Computed values

compound & system & theory & remark & vertical 0-to--1 level measured from the valence band maximum of 4H-SiC [eV] & ionic relaxation energy in charge state -1 after a vertical transition from charge state 0 [eV] & vertical -1-to-0 level measured from the valence band maximum of 4H-SiC [eV] & ionic relaxation energy in charge state 0 after a vertical transition from charge state -1 [eV] & configuration-coordinate difference ΔQ between the 0 and -1 charge states [amu^½ Å] \\
\hline
Si dangling bond with two C back-bonds and one N back-bond near the nitridated SiO₂/4H-SiC(11-20) interface & 4H-SiC side, 0.7 Å from interface no. 1 & HSE06 hybrid DFT & one site in one model; this method failed its lab check & 3.53 & 0.77 & 1.82 & 0.95 & 1.7 \\